Computed values

According to HSE06 on r2SCAN geometries (VASP), As on C's site at the triple Shockley stacking fault (5,3) on (0001) in SiC in P63mc (4H polytype, Zhdanov numbers counted towards the Si face, charge +1) (remark: not checked against measurements; uncertain by about 0.01 eV from the potential step across the fault) has an energy change on moving the guest from a bulk cubic site on its lower-energy side of the polar fault to the site nearest the fault plane (negative if bound) of 0.240 eV and an energy change on moving the guest from a bulk cubic site on its lower-energy side of the polar fault to the lowest-energy site near the fault (negative if bound) of 0.108 eV. At the RPBE on r2SCAN geometries level, Ge substituting for Ta at the (0001) stacking fault in TaSi2 (tantalum disilicide) in P6_222 (one half-crystal displaced by 1/6[2-1-10] relative to the other) (remark: not checked against measurements; a lower structure may be missing) shows a segregation energy at the site closest to the fault plane (negative = bound) of -0.132 eV. At the RPBE on r2SCAN geometries level, As on Ru's site at the coherent twin boundary on (111) in Ru in Fm-3m (remark: not checked against measurements; the reference site may not be converged) shows a segregation energy at the site closest to the fault plane (negative = bound) of 0.203 eV and a segregation energy at the lowest-energy site near the fault (negative = bound) of -0.006 eV. At the PBEsol on r2SCAN geometries level, interstitial Li at the inversion domain boundary of the type IDB* on (10-10) in AlN in P63mc (charge +1) (remark: not checked against measurements) shows a defect–fault interaction energy at the energetically preferred fault site, negative if attractive of -0.457 eV. According to HSE06 on r2SCAN geometries, Mn_Zn at the (111) CTB in ZnSe (zinc monoselenide) in F-43m (rotational twin, charge state 0) (remark: not checked against measurements) has a segregation energy at the site closest to the fault plane (negative = bound) of -0.010 eV. At the RPBE on r2SCAN geometries level, Ir substituting for Mo at the unstable stacking fault for 1/2[1-11] slip on (110) in Mo (molybdenum) in Im-3m (remark: not checked against measurements) shows a segregation energy at the site closest to the fault plane (negative = bound) of -0.739 eV. According to PBEsol on r2SCAN geometries, Pd_Ir at the (110) APB in IrAl in Pm-3m (displacement vector 1/2[1-11], after lateral displacement from the ideal structure) (remark: not checked against measurements) has a segregation energy at the site closest to the fault plane (negative = bound) of -0.701 eV. At the r²SCAN level, antimony replacing copper at the intrinsic stacking fault on the (111) plane in Cu (copper) in Fm-3m (remark: not checked against measurements) shows a segregation energy at the site closest to the fault plane (negative = bound) of -0.140 eV.